compound & symmetry & case & theory & remark & result \\
\hline
a-SiO$_2$ slab with 4.1 surface OH per nm² & - & reaction O-H* + Hf(NEtMe)4 → O-Hf(NEtMe)3* + HNEtMe (Hf(NEtMe)4 = tetrakis(ethylmethylamido)hafnium) at a full inhibitor layer of (dimethylamino)trimethylsilane (bound by SiMe3(NMe2) + H* → SiC3H9* + C2H7N; 2.8 per nm²), less one molecule per cell,, surface cell area 1.45 nm², p = 10 Pa & transition-state theory on optB88-vdW//r2SCAN+rVV10 & not checked against measurements; one patch of a glass that a learned potential made; the slab has a lower form; with estimated vibrations & Arrhenius activation energy for product desorption into the gas phase at 250 °C 0.64 eV; log10 of the rate coefficient for desorption of the gaseous product in s⁻¹ at 250 °C 11.9 \\
OH-terminated m-ZrO$_2$($\bar{1}$11) (4.5 bridging OH nm⁻²) & - & Hf atom (in Cl3Hf; bonded to 3 Cl, and to 3 O of the surface) of the adsorbed product of the step O-H* + HfCl4 → O-HfCl3* + HCl, at a coverage of 0.75/nm² & HSE06 ΔSCF on r2SCAN+rVV10 geometries & its lab check passed, but had no case like this; its calibration, in a metal, may not carry over; the product may have lower forms; less sure for a transition metal in a compound & Hf 4f7/2 binding energy (referenced to the vacuum level of the adsorbate-free surface, calibrated to one measured line) 21.38 eV \\
the reaction AlCl* + H* → Al* + HCl* on Al-terminated Al3Ti(110) & - & - & harmonic transition-state theory on r2SCAN+rVV10//rev-vdW-DF2 & the same calculation in rev-vdW-DF2 missed its lab check on barriers & common logarithm of the rate constant of the forward reaction in s⁻¹ per site, at 200 °C and unit coverages -8.6; common logarithm of the rate constant of the forward reaction in s⁻¹ per site, at 300 °C and unit coverages -4.7; common logarithm of the rate constant of the forward reaction in s⁻¹ per site, at 400 °C and unit coverages -2.0; log10 of the reverse rate constant in s⁻¹ at 300 °C, per site at unit coverages 9.3 \\
In-Ga-O in the amorphous phase (In:Ga at. ratio 1:5) & - & O atom (bonded to 1 In and 2 Ga; 2.71 Å from the defect) at an O vacancy holding two H (charge 0; as two H on metals; the missing O was bonded to 1 In and 3 Ga; nearest metals Ga at 2.1 Å, Ga at 2.1 Å, In at 2.3 Å, Ga at 2.8 Å and In at 3.5 Å) & LAK on r2SCAN geometries & such values missed their lab check; a learned potential made the glass & ¹⁷O quadrupolar coupling constant C_Q 5.82 MHz \\
monoclinic Y:HfO$_2$ (space group P21/c) with 6.25% Y on the cation sublattice, 1.56% compensating vacancies on the O sublattice and sequential dopant filling of adjacent cation layers perpendicular to the polar phase's c axis & - & fully relaxed Hf$_{30}$Y$_2$O$_{63}$ supercell & r2SCAN+rVV10 & - & mean Born effective charge on Y atoms 3.91 e; mean Born effective charge on Hf atoms 5.10 e; mean Born effective charge on O atoms -2.55 e \\
the gas-phase reaction Hf(CH3)2Cp2 + Si(NH2)4 → Hf(NHSi(NH2)3)(CH3)Cp2 + CH4 & - & second reactant: a molecular model of an amino group; surface modeled: silicon nitride & ωB97X-D3(BJ) & - & r(Hf–N) for the bond formed in the first product 2.07 Å; BO_Mayer(Hf–N) of the new bond in product 1 1.04; q$_{Hirshfeld}$(Hf) in product 1 0.56 e; H-C distance (new bond, second product) 1.10 Å; Mayer bond index for the H-C bond formed in the second product 1.00 \\
amorphous InGaZnO$_4$ generated with a cooling rate of 270 K/ps & - & O atom (bonded to 2 In, 1 Ga and 1 Zn; to 2 In and 1 Ga without the defect; 4.00 Å from the defect) at interstitial H (charge +1; as a hydroxyl; nearest metals Zn at 2.6 Å, Zn at 2.6 Å, Zn at 2.7 Å, In at 2.9 Å and Ga at 3.1 Å) & r2SCAN meta-GGA & not checked against measurements; a learned potential made the glass; without the cell's charged background, about 0.2 eV higher per unit of positive charge; with the core hole its sign may differ & initial-state oxygen 1s core-electron binding energy minus its mean value in the film without defects 0.55 eV; defect-induced initial-state shift in the O 1s binding energy of the same atom 0.45 eV \\
TiN & Fm-3m & step along [010] on the (100) surface, unreconstructed, one layer high, from the vicinal (301) surface with terraces 6.3 Å wide, for the Ti atom with 4 neighbours within 2.53 Å & DFT (PBEsol) & - & outward displacement from the bulk position normal to the vicinal surface -0.14 Å; mean bond-length relaxation (d − d$_{bulk}$)/d$_{bulk}$ -3.7 %; ε$_d$ − E$_F$ (occupied states only) -3.30 eV \\